Calculated properties

r2SCAN meta-GGA predicts that Ti2Te2S (P21/m) has a volume of 23.5 Å³ per atom. r2SCAN meta-GGA gives SrAg2GeF8 (P2/m) a field gradient Vzz (Ag) of 11.0 ×10²¹ V/m², a field gradient's asymmetry (Ag) of 0.02, a field gradient Vzz (Sr) of -7.90 ×10²¹ V/m², a field gradient's asymmetry (Sr) of 0.85, a quadrupole coupling size (Sr) of 58.3 MHz and a highest NQR line (Sr) of 9.12 MHz. r2SCAN meta-GGA predicts that LuFe$_{6}$Sn$_{6}$ (P6/mmm, no. 191) has a states at Fermi level with spin-orbit coupling of 0.42 per eV per atom. r2SCAN meta-GGA predicts that Ca$_{2}$MnNi$_{4}$Ge$_{3}$ (P$\bar{4}$m2, no. 115) has a states at the Fermi level of 0.50 per eV per atom.